Cl1 Na1 S1 Sr1 [R3m] was studied in TASK (remark: doubtful), where its hole effective mass mh* harmonically averaged over directions equals 2.008 m_0.
Rh2Bi2SeS [P21] was studied in HISS (remark: doubtful), where its hole effective mass mh* harmonically averaged over directions equals 0.282 m_0.
Within r2SCAN+SOC, Mg1 P3 Sb1 Sn2 Zn1 [P1] is found to have a hole effective mass mh* harmonically averaged over directions of 0.176 m_0.
Be8Se7O [P3m1] was studied in HSE06, where its hole effective mass mh* harmonically averaged over directions equals 0.452 m_0.
Within r2SCAN+D3(BJ)-ATM, Ge1 Hg2 P4 Sn1 [I-4] (remark: doubtful: the gap is so narrow that the bands may be inverted) is found to have a hole effective mass mh* harmonically averaged over directions of 0.059 m_0.
Ge1 O4 Ti1 [I-4m2] (-2.4% biaxial strain in the (001) plane) was studied in r²SCAN (remark: doubtful), where its hole effective mass mh* harmonically averaged over directions equals 2.477 m_0.
Al1 As1 Cd1 O1 [Pca21] was studied in LDA, where its hole effective mass mh* harmonically averaged over directions equals 0.549 m_0.
Be1 S2 Se3 Zn4 [R3m] was studied in GGA-PBEsol, where its hole effective mass mh* harmonically averaged over directions equals 0.331 m_0.
Ge1 N4 Sc2 Zn1 [I-4] was studied in r²SCAN (remark: doubtful), where its hole effective mass mh* harmonically averaged over directions equals 3.296 m_0.
Al1 Br4 I2 Mg1 Tl1 [C2] was studied in LDA, where its hole effective mass mh* harmonically averaged over directions equals 0.732 m_0.
Hg3 Mg2 Se3 Te3 Zn1 [Cm] was studied in GGA-PBEsol (remark: doubtful: the gap is so narrow that the bands may be inverted), where its hole effective mass mh* harmonically averaged over directions equals 0.083 m_0.
Within MGGAC, CsIrSe2 [R3m] is found to have a hole effective mass mh* harmonically averaged over directions of 1.018 m_0.
Br2 Gd1 H1 [P63/mmc] was studied in r2SCAN+D3(BJ), where its hole effective mass mh* harmonically averaged over directions equals 0.979 m_0, its GH equals 17.90 GPa, its E_Hill equals 44.35 GPa, its C11 equals 98.83 GPa, its C12 equals 23.02 GPa and its C13 equals 7.18 GPa.
Within HSE06, Na2 S2 Sc1 Se2 Y1 [P2/m] is found to have a hole effective mass mh* harmonically averaged over directions of 0.462 m_0, a GH of 30.79 GPa, an E_Hill of 75.68 GPa, a Γ-point frequency of the computational cell's topmost phonon branch of 290.0 cm-1, an excess enthalpy over a mechanical mixture of P2/m Na2YScSe4 and P2/m Na2YScS4 of 4.405 meV/atom and a Voigt-Reuss-Hill Poisson ratio ν_VRH of 0.229.
Within GGA-PBEsol, BaAu2SiTe3Se [Cm] (remark: doubtful) is found to have a hole effective mass mh* harmonically averaged over directions of 0.463 m_0.
Na6 O1 S2 [P-3m1] was studied in SCAN+rVV10, where its hole effective mass mh* harmonically averaged over directions equals 0.948 m_0.
Be3 Hg1 S2 Se2 [Fmm2] was studied in r²SCAN, where its hole effective mass mh* harmonically averaged over directions equals 0.359 m_0, its Γ-point frequency of the computational cell's topmost phonon branch equals 553.4 cm-1 and its excess enthalpy over a mechanical mixture of P-4m2 Be2SSe and P-4m2 Hg2SSe equals 58.62 meV/atom.
Within vdW-DF-cx, Se1 Te2 Zn3 [P3m1] is found to have a hole effective mass mh* harmonically averaged over directions of 0.191 m_0.
Within MS2, Au2 Ge1 Se3 [Cc] is found to have a hole effective mass mh* harmonically averaged over directions of 0.704 m_0.
Ga1 Li2 S4 Tl1 [I-4] was studied in LDA, where its hole effective mass mh* harmonically averaged over directions equals 0.722 m_0.
Within MGGAC, Sc2AlN3 [Pmmm] is found to have a hole effective mass mh* harmonically averaged over directions of 0.370 m_0.
In2SSe2 [C2/m] was studied in r2SCAN+D3(BJ), where its hole effective mass mh* harmonically averaged over directions equals 0.638 m_0.
Within SCAN+rVV10, BaCa4O5 [C2/m] is found to have a hole effective mass mh* harmonically averaged over directions of 1.062 m_0.
Within mTASK, Br4 Hf1 I2 Rb2 [C2/m] (remark: doubtful) is found to have a hole effective mass mh* harmonically averaged over directions of 3.390 m_0.